DFT results

BaAl2Po4 [I422] was studied in PBEsol, where its hole effective mass (harmonic mean over directions) equals 0.196 m0.
CdSnO3 [C2/m] was studied in r2SCAN+rVV10 (remark: doubtful), where its hole effective mass (harmonic mean over directions) equals 1.534 m0.
YTeF [Cmcm] was studied in LDA, where its hole effective mass (harmonic mean over directions) equals 0.384 m0.
Within r2SCAN+D3(BJ)-ATM, Al2SeSI2 [P-1] (remark: doubtful) is found to have a hole effective mass (harmonic mean over directions) of 0.855 m0.
TiSi2C3 [P3m1] was studied in r²SCAN, where its hole effective mass (harmonic mean over directions) equals 0.779 m0.
ZrPbO4 [I-4m2] was studied in AK13 (remark: doubtful), where its hole effective mass (harmonic mean over directions) equals 1.445 m0.
Within PBEsol, CsK2InCl6 [R3] (remark: doubtful) is found to have a hole effective mass (harmonic mean over directions) of 4.911 m0.
AgCuSc2S4 [I-42m] was studied in PBEsol, where its hole effective mass (harmonic mean over directions) equals 1.162 m0, its polycrystalline shear modulus in the Voigt-Reuss-Hill approximation equals 10.04 GPa, its aggregate Young's modulus Y (VRH) equals 28.79 GPa, its second-order elastic constant C11 equals 87.97 GPa, its second-order elastic constant C12 equals 77.02 GPa and its second-order elastic constant C13 equals 64.40 GPa.
Within r²SCAN, Ba5SrTe2Se4 [C2/m] is found to have a hole effective mass (harmonic mean over directions) of 0.568 m0.
Al2Ga2SiO8 [C2/m] was studied in N12, where its hole effective mass (harmonic mean over directions) equals 3.897 m0.
Within mBEEF, RbInBr6 [P1] (remark: doubtful) is found to have a hole effective mass (harmonic mean over directions) of 3.352 m0.
K5NaO2Po [P4/mmm] was studied in PBEsol (remark: doubtful), where its hole effective mass (harmonic mean over directions) equals 2.429 m0.
Within r²SCAN, MgAg2GeO4 [I-4] (remark: doubtful) is found to have a hole effective mass (harmonic mean over directions) of 2.672 m0.
Within WC, RbAuSeS [Pmc2_1] is found to have a hole effective mass (harmonic mean over directions) of 4.275 m0 and a mixing energy relative to RbAuS2 and RbAuSe2 in the P4/mbm structure of 2.106 meV per atom.
Zn5Tl2S8 [I-4m2] was studied in r²SCAN, where its hole effective mass (harmonic mean over directions) equals 0.455 m0.
InAuZrCl6 [P3m1] was studied in SCAN (remark: doubtful), where its hole effective mass (harmonic mean over directions) equals 1.016 m0.
Within PBEsol, Li2GaRhO4 [P2/m] is found to have a hole effective mass (harmonic mean over directions) of 1.880 m0, a polycrystalline shear modulus in the Voigt-Reuss-Hill approximation of 67.76 GPa, an aggregate Young's modulus Y (VRH) of 173.3 GPa, a Poisson's ratio (Voigt–Reuss–Hill average) of 0.279 and a longitudinal sound velocity vl (polycrystalline) of 6.217 km s⁻¹.
MgAs2O6 [C2/m] was studied in r²SCAN, where its hole effective mass (harmonic mean over directions) equals 2.853 m0.
Sr2LaTaO6 [C2/m] was studied in r²SCAN, where its hole effective mass (harmonic mean over directions) equals 3.151 m0.
Within WC, Pb6SiO8 [F-43m] is found to have a hole effective mass (harmonic mean over directions) of 2.013 m0.
Within HLE17, Ba2CaSnTe4 [P2/m] (remark: doubtful) is found to have a hole effective mass (harmonic mean over directions) of 0.698 m0.
TaPtAl [F-43m] was studied in LDA, where its hole effective mass (harmonic mean over directions) equals 0.190 m0.
In3Ga3SSe5 [Cm] was studied in MS0, where its hole effective mass (harmonic mean over directions) equals 0.321 m0.
BiSbO4 [P1] was studied in AM05 (remark: doubtful), where its hole effective mass (harmonic mean over directions) equals 3.629 m0.